{"formula": "Pb3Y", "sg": "Pm-3m", "xc": "Meep, on r2SCAN+rVV10", "polarization extinction ratio (PER) of the wire grid at 365 nm [dB]": 26.5, "optical transmission through the wire-grid polarizer (WGP) at 365 nm [%]": 70}
{"formula": "GdLiSn2", "sg": "P4/mmm", "xc": "Meep, on r2SCAN", "polarization extinction ratio (PER) of the wire grid at 365 nm [dB]": 23.4, "optical transmission through the wire-grid polarizer (WGP) at 365 nm [%]": 65}
{"formula": "Ho2SbO2", "sg": "I4/mmm", "xc": "Meep, on r2SCAN", "polarization extinction ratio (PER) of the wire grid at 365 nm [dB]": 8.1, "optical transmission through the wire-grid polarizer (WGP) at 365 nm [%]": 82}
{"formula": "Ti3Ge", "sg": "I-4", "xc": "Meep, on r2SCAN", "polarization extinction ratio (PER) of the wire grid at 365 nm [dB]": 30.5, "optical transmission through the wire-grid polarizer (WGP) at 365 nm [%]": 65}
{"formula": "Li2CdSn", "sg": "Fm-3m", "xc": "Meep, on r2SCAN", "polarization extinction ratio (PER) of the wire grid at 365 nm [dB]": 22.0, "optical transmission through the wire-grid polarizer (WGP) at 365 nm [%]": 73}
{"formula": "Ni2Se", "sg": "P4/nmm", "xc": "Meep, on r2SCAN", "polarization extinction ratio (PER) of the wire grid at 365 nm [dB]": 26.1, "optical transmission through the wire-grid polarizer (WGP) at 365 nm [%]": 66}
{"formula": "PSY2", "sg": "R-3m", "xc": "Meep, on r2SCAN", "polarization extinction ratio (PER) of the wire grid at 365 nm [dB]": 15.0, "optical transmission through the wire-grid polarizer (WGP) at 365 nm [%]": 72}
{"formula": "La6TbTe8", "sg": "Fm-3m", "xc": "Meep, on r2SCAN", "polarization extinction ratio (PER) of the wire grid at 365 nm [dB]": 11.1, "optical transmission through the wire-grid polarizer (WGP) at 365 nm [%]": 77}
{"formula": "emplectite (BiCuS2)", "xc": "Meep, on r2SCAN with the gap of HSE06", "polarization extinction ratio (PER) of the wire grid at 365 nm [dB]": 28.7, "optical transmission through the wire-grid polarizer (WGP) at 365 nm [%]": 65}
{"formula": "Mg2MnPd6", "sg": "Pnma", "case": "gap: HSE06, wavelength: 365, period: 100, width: 30, height: 150", "xc": "Meep, on r2SCAN", "polarization extinction ratio (PER) of the wire grid at 365 nm [dB]": 22.7, "optical transmission through the wire-grid polarizer (WGP) at 365 nm [%]": 65}
{"formula": "S8Ta3W", "sg": "Imm2", "xc": "Meep, on r2SCAN+rVV10", "polarization extinction ratio (PER) of the wire grid at 365 nm [dB]": 21.1, "optical transmission through the wire-grid polarizer (WGP) at 365 nm [%]": 70}
{"formula": "COZr2", "sg": "R-3m", "xc": "Meep, on r2SCAN", "polarization extinction ratio (PER) of the wire grid at 365 nm [dB]": 9.5, "optical transmission through the wire-grid polarizer (WGP) at 365 nm [%]": 62}
{"formula": "CuRe4Ti5", "sg": "P4/mmm", "xc": "Meep, on r2SCAN", "polarization extinction ratio (PER) of the wire grid at 365 nm [dB]": 49.0, "optical transmission through the wire-grid polarizer (WGP) at 365 nm [%]": 60}
{"formula": "eta-carbide-type OPd2Zr4", "xc": "Meep, on r2SCAN", "polarization extinction ratio (PER) of the wire grid at 365 nm [dB]": 32.5, "optical transmission through the wire-grid polarizer (WGP) at 365 nm [%]": 65}
{"formula": "Mg6Cu16Si7", "sg": "Fm-3m", "xc": "Meep, on r2SCAN", "polarization extinction ratio (PER) of the wire grid at 365 nm [dB]": 30.6, "optical transmission through the wire-grid polarizer (WGP) at 365 nm [%]": 70}
{"formula": "Hf4N3", "sg": "R3m", "xc": "Meep, on r2SCAN", "polarization extinction ratio (PER) of the wire grid at 365 nm [dB]": 17.9, "optical transmission through the wire-grid polarizer (WGP) at 365 nm [%]": 64}
{"formula": "Sb2Tm5", "sg": "Cmcm", "xc": "Meep, on r2SCAN", "polarization extinction ratio (PER) of the wire grid at 365 nm [dB]": 25.6, "optical transmission through the wire-grid polarizer (WGP) at 365 nm [%]": 66}
{"formula": "Sc2IrO6", "sg": "P42/mnm", "xc": "Meep, on r2SCAN with the gap of HSE06", "polarization extinction ratio (PER) of the wire grid at 365 nm [dB]": 17.1, "optical transmission through the wire-grid polarizer (WGP) at 365 nm [%]": 70}
{"formula": "BaMn3Ti18O38", "sg": "R-3", "xc": "Meep, on r2SCAN+U with the gap of HSE06", "polarization extinction ratio (PER) of the wire grid at 365 nm [dB]": 2.5, "optical transmission through the wire-grid polarizer (WGP) at 365 nm [%]": 91}
{"formula": "CuRh2Te4", "sg": "C2/m", "xc": "Meep, on r2SCAN", "polarization extinction ratio (PER) of the wire grid at 365 nm [dB]": 19.5, "optical transmission through the wire-grid polarizer (WGP) at 365 nm [%]": 63}
{"formula": "CrMnSb2", "sg": "P-3m1", "xc": "Meep, on r2SCAN", "polarization extinction ratio (PER) of the wire grid at 365 nm [dB]": 27.3, "optical transmission through the wire-grid polarizer (WGP) at 365 nm [%]": 65}
{"formula": "RbSe2Tb", "sg": "R-3m", "xc": "Meep, on r2SCAN with the gap of HSE06", "polarization extinction ratio (PER) of the wire grid at 365 nm [dB]": 2.1, "optical transmission through the wire-grid polarizer (WGP) at 365 nm [%]": 94}
{"formula": "orthorhombic perovskite O3OsSr", "xc": "Meep, on r2SCAN", "polarization extinction ratio (PER) of the wire grid at 365 nm [dB]": 5.5, "optical transmission through the wire-grid polarizer (WGP) at 365 nm [%]": 82}
{"formula": "AlGaSb2", "sg": "R3m", "xc": "Meep, on r2SCAN+rVV10 with the gap of HSE06", "polarization extinction ratio (PER) of the wire grid at 365 nm [dB]": 32.2, "optical transmission through the wire-grid polarizer (WGP) at 365 nm [%]": 58}